First-principles data

[HSE06 on r2SCAN+rVV10 geometries] polar orthorhombic (Pca21) Hf0.5Zr0.5O2 with Ce on 18.8% of the cation sites, stress-free, one quasi-random Hf13Zr13Ce6O64 cell, uniform polarization reversal with oxygen crossing the cation planes, through Pbcm: computed band gap (at the transition state) = 3.63 eV
[PBEsol ΔSCF on r2SCAN+rVV10 geometries] am-InGaZnO4 with a surface OH concentration of 6.9 per nm², In atom (bonded to 3 C, and to O of the surface) of intact adsorbed InEt3, adsorbed at a surface density of 0.86 × 10¹⁴ per cm² (remark: not checked against measurements; one small patch, and a learned potential made the glass; the surface is metastable, as it has a lower form): core-level In 3d5/2 binding-energy shift (relative to In bonded to 3 C in gaseous InEt3) = -1.85 eV
[B3LYP-D4/C-PCM] the aqueous cleavage of the Ge-O bond of Ge(OH)2F-OGe(OH)3 (a cluster model of GeO2) by F⁻, 3 further explicit waters, etchant at 1 mol/L, associative path (remark: this method missed its lab check): Gibbs energy rise at 25 °C (between the two points that set ωB97M-V's barrier) = 55.5 kJ/mol
[r2SCAN] amorphous In-Ga-Zn oxide (In:Ga:Zn = 10:1:1), O atom (bonded to 3 In; to 4 In without the defect; 2.93 Å from the defect) at an O vacancy holding one H (charge +1; as H on metal; the missing O was bonded to 3 In; nearest metals In at 2.0 Å, In at 2.3 Å, In at 2.4 Å, In at 3.1 Å and In at 3.6 Å) (remark: not checked against measurements; a learned potential made the glass; without the cell's charged background, about 0.2 eV higher per unit of positive charge; with the core hole its sign may differ): initial-state O 1s binding-energy shift (relative to its element's mean in the defect-free film) = -0.40 eV, initial-state O 1s binding-energy shift (relative to the same atom without the defect) = -0.14 eV
[PBE0-D3(BJ)] gaseous AsH2(OEt): As-H distance (centre to ligand) = 1.535 Å, As-O distance (centre to ligand) = 1.783 Å, intrinsic atomic orbital charge on the central As = 0.51 e, Bader charge on the central As = 1.18 e
[HSE06-D3(BJ)//r2SCAN+rVV10] methylated amorphous SiO2 (a model of SiOCH), with 2.8 Si-CH3 and 1.4 OH per nm², carrying the product of O-H* + Ru(C6H6)(chd) → O-Ru(C6H6)(chd·H)*, reaction Ru(C6H6)(chd·H)* + H2 → RuH(C6H6)* + chd·H2, 1.45 nm² cell (remark: not checked against measurements; a lower path may exist; an unconfirmed saddle; one patch of a glass that a learned potential made; the saddle may be that of another motion; the slab may have a lower form): activation barrier (from the adsorbed state) = 1.48 eV, transition-state energy (relative to the separated reactants) = 1.39 eV
[harmonic transition-state theory on r2SCAN+rVV10//rev-vdW-DF2] the reaction Ni(CH2CHCH2)(Cp)* → Ni(CH2CHCH2)* + (Cp)* on Ni/Si-terminated NiSi(111) (remark: the same calculation in rev-vdW-DF2 missed its lab check on barriers; DFT didn't follow the whole path): log10 of the forward rate constant in s⁻¹ (200 °C) = 9.1, log10 of the forward rate constant in s⁻¹ (300 °C) = 9.8, log10 of the forward rate constant in s⁻¹ (400 °C) = 10.3, log10 of the backward rate constant in s⁻¹ (300 °C, per site at unit coverages) = -12.0, log10 of the reaction probability per collision from the gas (300 °C) = 0.0
[HISS] In0.5Ga0.5P grown pseudomorphically on GaAs(001), IF2 (remark: the alloy is an ordered stand-in; the same calculation in HSE06 missed its lab check): valence band offset (VBM of GaAs less that of In0.5Ga0.5P) = 0.39 eV
[harmonic transition-state theory on rev-vdW-DF2] CH3CH(ads) → CH3(ads) + CH(ads) on ZrSi2(021) (Si termination, axis order c < a < b) (remark: this method missed its lab check on barriers): log10 of the forward rate constant in s⁻¹ (200 °C) = -6.5, log10 of the forward rate constant in s⁻¹ (300 °C) = -3.1, log10 of the forward rate constant in s⁻¹ (400 °C) = -0.7, log10 of the backward rate constant in s⁻¹ (300 °C, per site at unit coverages) = -11.0
[harmonic transition-state theory on RPBE//rev-vdW-DF2] the reaction WF6* + B* → WF5* + BF* on W(110) (remark: DFT didn't follow the whole path): log10 of the backward rate constant in s⁻¹ (300 °C, per site at unit coverages) = -12.0
[r2SCAN+rVV10] hydrogen-containing amorphous carbon (36 at.% H, cell formula C96H54), one CO molecule, most favorable site in one cell, center to nearest glass atom 2.3 Å before insertion, shortest contact after insertion 2.38 Å for O–H (remark: not checked against measurements; the glass is a bond-switching model; for the intact gas, which may also react with the glass): solution energy (from the free gas, negative if bound) = -0.22 eV, zero-point correction to the solution energy = 0.04 eV
[transition-state theory on r2SCAN+rVV10] clean (100) surface of TiN, reaction RuO4 → RuO3* + O* at a full inhibitor layer of trimethoxy(propyl)silane (bound by Si(nPr)(OMe)3 → SiC5H13O2* + CH3O*; 1.7 per nm²), 1.78 nm² supercell, gas pressure 10 Pa (remark: not checked against measurements; an unconfirmed saddle; other bonds change too; with estimated vibrations): log10 of the net rate per site in s⁻¹, ignoring competing reactions (150 °C) = 4.3, log10 of the net rate per site in s⁻¹, ignoring competing reactions (250 °C) = 4.3, log10 of the net rate per site in s⁻¹, ignoring competing reactions (350 °C) = 4.2
[HSE06 (partly with r2SCAN force constants) + T-matrix and Boltzmann transport] zinc-blende BN, magnesium interstitial, charge state +2, free-carrier scattering neglected, defect concentration 1 × 10²⁰ cm⁻³ (remark: the same calculation in r2SCAN missed its lab check on dopants that give free carriers; the defect's scattering is probably a little low; from a small supercell, whose images affect the defect strongly): lattice thermal conductivity at 300 K (with only the defect's force-constant change, as if it had no mass) = 367 W/(m K)
[r2SCAN-D4//PBE0-D3(BJ)] gas-phase reaction CH3C(CH2)NC(CH3)NC(CH3)CH3 → CH3C(CH2)NCNC(CH3)CH3 + CH3 (remark: not checked against measurements): reaction enthalpy at 298 K = 292.6 kJ/mol
[r2SCAN + Boltzmann transport] orthorhombic Al2NiSc [Cmcm] (remark: this method missed its lab check): phonon-limited resistivity at 373 K (along a) = 14.8 μΩ cm, phonon-limited resistivity at 373 K (along b) = 27.5 μΩ cm, phonon-limited resistivity at 373 K (along c) = 31.6 μΩ cm, phonon-limited resistivity at 373 K (averaged over directions) = 22.1 μΩ cm
[HSE06 on r2SCAN+rVV10 geometries] antipolar o-Hf0.5Zr0.5O2 (Pbca) with 12.5% of cation sites occupied by In and 12.5% by Ta, zero external stress, random alloy modelled by one Hf12Zr12In4Ta4O64 SQS (remark: not checked against measurements): computed band gap (counting any defect levels) = 5.19 eV